Calculated properties

GaAu₄ [P2₁/m]; DFT (r2SCAN); heat of formation -0.05 eV per atom
Hg2ZnTe3 [Cc], interstitial B; r2SCAN+rVV10; B–host binding energy for a single guest atom -3.09 eV; relaxation volume Ω_rel of an interstitial boron atom 9.0 Å^3; change in the cell's net magnetic moment due to a single boron interstitial 0.00 Bohr magnetons
Co3B [Pnma], (021) surface; DFT (r2SCAN); vacuum work function 4.75 eV
ilmenite-type MgSnO3 [R-3]; evGW0; computed energy gap 5.58 eV; vs experimental value: MgSnO3 (phase not stated): optical gap 3.38 eV (film, direct allowed, spray-deposited from 1:1 Mg:Sn solution, annealed at 500 C, Tauc plot)